germanium monoarsenide (space group No. 148), In-for-Ge substitution (In_Ge) / r²SCAN, against HSE06's band edges / In acceptor level above the valence band maximum 0.46 eV / distance of the deepest charge transition level from the closer band edge 0.46 eV